Relaxed structures from a DFT study of these cases:
- the W-W pair (W on Cu's site) in Cu (Fm-3m); 108-site supercell
- W on Cu's site in Cu (Fm-3m); 108-site supercell

They can include metastable forms, forms that only their symmetry keeps from distorting, and reference structures, such as a clean host or a free molecule. Many lattices were held, and may come from another functional. Learned potentials proposed many of the starting structures, and made any amorphous part.

A supercell with W in place of Cu and W in place of Cu (106 Cu and 2 W atoms), relaxed in r2SCAN:
108
Lattice="0 0 10.7158 10.7158 0 0 0 10.7158 0" pbc="T T T"
Cu 0.041 0.037 0
Cu 3.569 0 0
Cu 1.801 1.804 0
Cu 5.314 1.83 0
Cu 8.967 1.827 0
Cu 0.018 3.587 0
Cu 3.559 3.585 0
Cu 7.144 3.575 0
Cu 1.799 5.345 0
Cu 5.34 5.343 0
Cu 8.93 5.355 0
Cu 0.044 7.1 0
Cu 3.557 7.126 0
Cu 7.107 7.103 0
Cu 1.789 8.93 0
Cu 5.317 8.893 0
W 8.912 8.947 0
W 7.161 10.698 0
Cu 1.798 0.009 1.797
Cu 5.319 0.002 1.827
Cu 0.029 1.815 1.807
Cu 3.564 1.797 1.796
Cu 7.142 1.825 1.827
Cu 1.794 3.58 1.796
Cu 5.347 3.58 1.796
Cu 8.939 3.584 1.797
Cu 0.011 5.35 1.796
Cu 3.564 5.35 1.796
Cu 7.135 5.346 1.797
Cu 1.794 7.133 1.796
Cu 5.329 7.115 1.807
Cu 8.932 7.105 1.827
Cu 0.039 8.928 1.827
Cu 3.56 8.921 1.797
Cu 8.98 0.051 1.874
Cu 7.093 8.879 1.874
Cu 0.027 0.013 3.604
Cu 3.556 0.005 3.592
Cu 7.133 0.011 3.588
Cu 1.797 1.799 3.583
Cu 5.344 1.799 3.579
Cu 8.942 1.813 3.604
Cu 0.013 3.583 3.583
Cu 3.568 3.576 3.579
Cu 7.139 3.588 3.592
Cu 5.345 5.347 3.583
Cu 8.935 5.342 3.592
Cu 1.79 5.354 3.579
Cu 0.014 7.13 3.579
Cu 3.561 7.131 3.583
Cu 7.131 7.117 3.604
Cu 1.802 8.925 3.592
Cu 5.331 8.917 3.604
Cu 8.941 8.919 3.588
Cu 1.793 0.006 5.358
Cu 5.348 0.007 5.358
Cu 8.932 0.002 5.358
Cu 0.018 1.804 5.358
Cu 3.572 1.795 5.358
Cu 7.137 1.796 5.358
Cu 1.792 3.578 5.358
Cu 5.349 3.571 5.358
Cu 8.936 3.579 5.358
Cu 0.009 5.358 5.358
Cu 3.566 5.351 5.358
Cu 7.138 5.351 5.358
Cu 1.786 7.135 5.358
Cu 5.34 7.126 5.358
Cu 8.937 7.134 5.358
Cu 0.01 8.923 5.358
Cu 3.565 8.924 5.358
Cu 7.142 8.928 5.358
Cu 0.027 0.013 7.111
Cu 3.556 0.005 7.124
Cu 7.133 0.011 7.128
Cu 1.797 1.799 7.133
Cu 5.344 1.799 7.137
Cu 8.942 1.813 7.111
Cu 0.013 3.583 7.133
Cu 3.568 3.576 7.137
Cu 7.139 3.588 7.124
Cu 5.345 5.347 7.133
Cu 8.935 5.342 7.124
Cu 1.79 5.354 7.137
Cu 0.014 7.13 7.137
Cu 3.561 7.131 7.133
Cu 7.131 7.117 7.111
Cu 1.802 8.925 7.124
Cu 5.331 8.917 7.111
Cu 8.941 8.919 7.128
Cu 8.98 0.051 8.842
Cu 7.093 8.879 8.842
Cu 1.798 0.009 8.919
Cu 5.319 0.002 8.889
Cu 0.029 1.815 8.909
Cu 3.564 1.797 8.92
Cu 7.142 1.825 8.889
Cu 1.794 3.58 8.92
Cu 5.347 3.58 8.92
Cu 8.939 3.584 8.919
Cu 0.011 5.35 8.92
Cu 3.564 5.35 8.92
Cu 7.135 5.346 8.919
Cu 1.794 7.133 8.92
Cu 5.329 7.115 8.909
Cu 8.932 7.105 8.889
Cu 0.039 8.928 8.889
Cu 3.56 8.921 8.919

A supercell with W in place of Cu and W in place of Cu (106 Cu and 2 W atoms), relaxed in r2SCAN:
108
Lattice="0 0 10.7158 10.7158 0 0 0 10.7158 0" pbc="T T T"
Cu 0 0 0
W 3.538 0 0
W 7.178 0 0
Cu 1.748 1.822 0
Cu 5.358 1.839 0
Cu 8.968 1.822 0
Cu 0 3.605 0
Cu 3.562 3.587 0
Cu 7.154 3.587 0
Cu 1.788 5.358 0
Cu 5.358 5.358 0
Cu 8.928 5.358 0
Cu 0 7.111 0
Cu 3.562 7.129 0
Cu 7.154 7.129 0
Cu 1.748 8.894 0
Cu 5.358 8.877 0
Cu 8.968 8.894 0
Cu 1.748 0 1.822
Cu 5.358 0 1.839
Cu 8.968 0 1.822
Cu 0 1.804 1.804
Cu 3.553 1.822 1.822
Cu 7.163 1.822 1.822
Cu 1.774 3.59 1.799
Cu 5.358 3.589 1.801
Cu 8.942 3.59 1.799
Cu 0 5.358 1.798
Cu 3.569 5.358 1.79
Cu 7.146 5.358 1.79
Cu 1.774 7.126 1.799
Cu 5.358 7.127 1.801
Cu 8.942 7.126 1.799
Cu 0 8.911 1.804
Cu 3.553 8.894 1.822
Cu 7.163 8.894 1.822
Cu 0 0 3.605
Cu 3.562 0 3.587
Cu 7.154 0 3.587
Cu 1.774 1.799 3.59
Cu 5.358 1.801 3.589
Cu 8.942 1.799 3.59
Cu 0 3.583 3.583
Cu 3.57 3.587 3.587
Cu 7.146 3.587 3.587
Cu 1.785 5.358 3.581
Cu 5.358 5.358 3.58
Cu 8.93 5.358 3.581
Cu 0 7.132 3.583
Cu 3.57 7.129 3.587
Cu 7.146 7.129 3.587
Cu 1.774 8.916 3.59
Cu 5.358 8.915 3.589
Cu 8.942 8.916 3.59
Cu 1.788 0 5.358
Cu 5.358 0 5.358
Cu 8.928 0 5.358
Cu 0 1.798 5.358
Cu 3.569 1.79 5.358
Cu 7.146 1.79 5.358
Cu 1.785 3.581 5.358
Cu 5.358 3.58 5.358
Cu 8.93 3.581 5.358
Cu 0 5.358 5.358
Cu 3.572 5.358 5.358
Cu 7.143 5.358 5.358
Cu 1.785 7.134 5.358
Cu 5.358 7.136 5.358
Cu 8.93 7.134 5.358
Cu 0 8.918 5.358
Cu 3.569 8.925 5.358
Cu 7.146 8.925 5.358
Cu 0 0 7.111
Cu 3.562 0 7.129
Cu 7.154 0 7.129
Cu 1.774 1.799 7.126
Cu 5.358 1.801 7.127
Cu 8.942 1.799 7.126
Cu 0 3.583 7.132
Cu 3.57 3.587 7.129
Cu 7.146 3.587 7.129
Cu 1.785 5.358 7.134
Cu 5.358 5.358 7.136
Cu 8.93 5.358 7.134
Cu 0 7.132 7.132
Cu 3.57 7.129 7.129
Cu 7.146 7.129 7.129
Cu 1.774 8.916 7.126
Cu 5.358 8.915 7.127
Cu 8.942 8.916 7.126
Cu 1.748 0 8.894
Cu 5.358 0 8.877
Cu 8.968 0 8.894
Cu 0 1.804 8.911
Cu 3.553 1.822 8.894
Cu 7.163 1.822 8.894
Cu 1.774 3.59 8.916
Cu 5.358 3.589 8.915
Cu 8.942 3.59 8.916
Cu 0 5.358 8.918
Cu 3.569 5.358 8.925
Cu 7.146 5.358 8.925
Cu 1.774 7.126 8.916
Cu 5.358 7.127 8.915
Cu 8.942 7.126 8.916
Cu 0 8.911 8.911
Cu 3.553 8.894 8.894
Cu 7.163 8.894 8.894

A supercell with W in place of Cu and W in place of Cu (106 Cu and 2 W atoms), relaxed in r2SCAN:
108
Lattice="0 0 10.7158 10.7158 0 0 0 10.7158 0" pbc="T T T"
Cu 1.799 1.79 0.013
Cu 5.322 1.817 0.005
Cu 8.962 1.818 0.012
Cu 0.021 3.593 0.009
Cu 3.558 3.589 0.006
Cu 7.136 3.588 0.011
Cu 1.79 5.362 0.005
Cu 5.349 5.362 0.005
Cu 8.934 5.371 0.013
Cu 0.017 7.13 0.006
Cu 3.558 7.129 0.004
Cu 7.138 7.133 0.006
Cu 1.79 8.921 0.005
Cu 5.321 8.892 0.006
Cu 8.961 8.894 0.005
Cu 0.016 10.708 0.011
Cu 3.561 10.71 0.006
W 7.132 10.704 0.015
Cu 0.017 1.796 1.798
Cu 3.564 1.795 1.791
Cu 7.139 1.816 1.816
Cu 1.792 3.583 1.79
Cu 5.342 3.591 1.796
Cu 8.94 3.589 1.798
Cu 0.011 5.364 1.79
Cu 3.566 5.363 1.791
Cu 7.138 5.364 1.79
Cu 1.791 7.137 1.791
Cu 5.343 7.131 1.796
Cu 8.939 7.136 1.791
Cu 0.019 8.914 1.796
Cu 3.559 8.915 1.796
Cu 7.138 8.889 1.819
Cu 1.792 10.71 1.79
Cu 5.317 10.71 1.819
Cu 8.96 10.711 1.816
Cu 1.804 1.791 3.562
Cu 5.335 1.795 3.568
Cu 8.94 1.796 3.578
Cu 0.016 3.588 3.566
Cu 3.566 3.583 3.571
Cu 7.134 3.595 3.576
Cu 1.791 5.363 3.57
Cu 5.347 5.363 3.573
Cu 8.935 5.376 3.562
Cu 0.011 7.138 3.571
Cu 3.567 7.138 3.574
Cu 7.139 7.126 3.582
Cu 1.791 8.919 3.573
Cu 5.342 8.914 3.578
Cu 8.939 8.907 3.568
Cu 0.023 10.706 3.576
Cu 3.554 10.711 3.582
Cu 7.134 10.706 3.566
Cu 0.041 1.792 5.325
Cu 7.113 1.79 5.328
Cu 1.799 3.587 5.348
Cu 5.339 3.588 5.348
Cu 8.936 3.613 5.325
Cu 0.015 5.371 5.348
Cu 0.016 8.911 5.348
Cu 7.133 8.913 5.346
Cu 5.341 10.705 5.346
Cu 8.934 10.685 5.328
Cu 3.566 1.792 5.354
Cu 3.567 5.364 5.353
Cu 7.135 5.366 5.353
Cu 1.792 7.139 5.353
Cu 5.346 7.138 5.353
Cu 8.936 7.138 5.354
Cu 3.566 8.918 5.353
Cu 1.794 10.707 5.353
Cu 1.797 1.792 7.137
Cu 5.342 1.794 7.133
W 8.942 1.798 7.129
Cu 0.037 3.609 7.138
Cu 3.568 3.581 7.139
Cu 7.113 3.608 7.139
Cu 1.8 5.372 7.14
Cu 5.341 5.372 7.138
Cu 8.935 5.368 7.137
Cu 0.009 7.14 7.139
Cu 3.568 7.14 7.139
Cu 7.14 7.131 7.131
Cu 1.8 8.913 7.138
Cu 5.337 8.909 7.135
Cu 8.937 8.914 7.133
Cu 0.036 10.685 7.139
Cu 3.559 10.712 7.131
Cu 7.111 10.683 7.132
Cu 0.044 1.797 8.949
Cu 3.56 1.797 8.923
Cu 7.12 1.81 8.93
Cu 1.8 3.589 8.934
Cu 5.334 3.595 8.93
Cu 8.941 3.616 8.949
Cu 0.017 5.371 8.934
Cu 3.566 5.364 8.93
Cu 7.133 5.37 8.936
Cu 1.792 7.137 8.93
Cu 5.341 7.13 8.926
Cu 8.941 7.132 8.923
Cu 0.023 8.906 8.93
Cu 3.558 8.913 8.926
Cu 7.133 8.886 8.911
Cu 1.798 10.705 8.936
Cu 5.314 10.704 8.911
Cu 8.954 10.692 8.93
